Calculated properties

Crystal & Symmetry & System & Theory & Remark & Result \\
\hline
rutile cell of 8 TiO$_{2}$ formula units with 2 Ti replaced with Y and 1 O atom removed & - & lowest arrangement found, (101) film clamped to the lattice of SnO2, space group P1 & DFT (PBEsol) & not checked against measurements & calculated E$_{gap}$ 2.55 eV \\
O-vacancy defect near the interface of an amorphous HfO$_{2}$ film on amorphous InGa$_{3}$Zn$_{2}$O$_{8}$ & - & 6.3 Å into the amorphous InGa3Zn2O8 from interface 1, total charge +2, reaction: H in the O vacancy + H on a nearby anion → the vacancy + H2 & HISS + transition-state theory with a kT/h prefactor & one path at one site in one model; the H2 is bound to the site; a doubtful saddle; an unconfirmed saddle; not checked against measurements & log10(k$_{f}$/s⁻¹) with zero-point energy correction at 125 °C -2.5; log10(k$_{f}$/s⁻¹) with zero-point energy correction at 400 °C 4.1 \\
CH$_{3}$CHCHC(CH$_{3}$)O adsorbed on Al-terminated theta-CuAl$_{2}$(001) & - & - & detailed balance with unit sticking on optB88-vdW//rev-vdW-DF2 & the same calculation in rev-vdW-DF2 missed its lab check on binding energies & log₁₀ of the desorption rate coefficient in s⁻¹ at 200 °C -6.7; log₁₀ of the desorption rate coefficient in s⁻¹ at 300 °C -2.2; log₁₀ of the desorption rate coefficient in s⁻¹ at 400 °C 0.9 \\
interstitial F in a stack of orthorhombic Hf0.5Zr0.5O2 between W(001) electrodes with 6.0 more O per nm² & - & 2.5 Å from the electrode's outer plane at interface 1, 7.5×10¹³ per cm² & HSE06 hybrid DFT & one site in one model; the defect moves or rebonds away from this site; includes a wider rearrangement of the stack; only its sign was checked against measurements & electron barrier shift (positive for an increase in effective work function) 0.21 eV \\
gaseous Mo(CH2CHCH2)Cp(CO)2 & - & 10 Pa in 100 Pa of N2 & unimolecular rate theory on PBE0-D3(BJ) & the same calculation in ωB97M-V missed its lab check on main-group rates; a ground state's spin is unsure & log10(k$_{max}$ / s⁻¹) for total one-step unimolecular decomposition at 100 °C, with k$_{max}$ an upper bound -12.5; log10(k$_{max}$ / s⁻¹) for total one-step unimolecular decomposition at 200 °C, with k$_{max}$ an upper bound -6.0; log10(k$_{max}$ / s⁻¹) for total one-step unimolecular decomposition at 300 °C, with k$_{max}$ an upper bound -1.7; log10(k$_{max}$ / s⁻¹) for total one-step unimolecular decomposition at 400 °C, with k$_{max}$ an upper bound 1.3; conservative (lower-bound) decomposition temperature, total one-step unimolecular rate of 0.01 s⁻¹ 290 °C \\
zinc-blende SiGe & F-43m & Ta on Si's site, an ordered alloy, in its lowest form at each charge & HSE06 hybrid DFT & not checked against measurements & (+1/0) charge transition level above the VBM at -1.5% hydrostatic volume change 0.212 eV; ε(+1/0) − E$_{VBM}$ at -2% (001) biaxial strain, lowest-energy orientation 0.315 eV; Fermi level above E$_{V}$ at which the stable charge state changes between +1 and 0, for the lowest-energy defect orientation at -1% strain under uniaxial stress along [110] 0.138 eV; Fermi level above E$_{V}$ at which the stable charge state changes between +1 and 0, for the lowest-energy defect orientation at +1% strain under uniaxial stress along [110] 0.074 eV \\
scission of surface-bound Al(CH$_{2}$CHCH$_{2}$)(CH$_{3}$)$_{2}$ into surface-bound Al(CH$_{2}$CHCH$_{2}$)(CH$_{3}$) and CH$_{3}$ on the Al/Ni termination of NiAl(110) & - & - & RPBE//rev-vdW-DF2 & this method puts whole depositions too far uphill & ΔE$_{r}$ (each adsorbed species calculated separately) 0.00 eV \\
rock salt AlN with Y on 4.17% of the cation sites & - & stress-free, one quasi-random Al46Y2N48 cell & r2SCAN meta-GGA & not checked against measurements & lattice parameter a 4.089 angstrom \\
gaseous VH2 & - & name: vanadium dihydride & ωB97X-D3(BJ) & - & V–H interatomic distance (central atom to ligand) 1.718 angstrom; H–V–H valence angle 124 degrees \\
Ge(100)-2×1 with the dangling bond of every dimer atom saturated by one Cl & - & etch step (*Ge)2(*GeCl)GeCl + NH3(g) → (*Ge)2(*GeCl)Ge(NH2) + HCl(g) (NH3 replacing Cl), 1.28 nm² cell & transition-state theory on r2SCAN+rVV10 & this method missed its lab check on barriers; the products lie above the transition state; the saddle may be that of another motion & log10 of the reaction rate per free site in s⁻¹ from the gas phase at 1 Torr and 25 °C -4.8; log10 of the reaction rate per free site in s⁻¹ from the gas phase at 1 Torr and 250 °C -2.0; log10 of the reaction rate per free site in s⁻¹ from the gas phase at 1 Torr and 600 °C -0.4; log₁₀[k(25 °C)/s⁻¹] for reaction from the adsorbed complex 0.1; log₁₀[k(250 °C)/s⁻¹] for reaction from the adsorbed complex 5.2; log₁₀[k(600 °C)/s⁻¹] for reaction from the adsorbed complex 8.0 \\
reactant complex of the gas-phase reaction HfCp2Cl2 + HOSiH2OSiH2OH → Hf(OSiH2OSiH2OH)Cp2Cl + HCl & - & singlet; path: proton relay through the neighboring OH; second reactant: a molecular model of a pair of neighbouring silanols; surface modeled: silica & PW6B95-D3(BJ)//ωB97X-D3(BJ) & not checked against measurements & enthalpy relative to the separated reactants at 298 K -44.1 kJ/mol \\
AlAs (aluminum arsenide) & F$\bar{4}$3m, no. 216 & glide on (111) with slip vector 1/2[1$\bar{1}$0], in the shuffle set, under 3% compressive strain along the plane's normal, counting the work against that constant stress & HSE06 on r2SCAN geometries & not checked against measurements & unstable stacking energy, atoms relaxed laterally as well as along the fault normal 1065 mJ/m² \\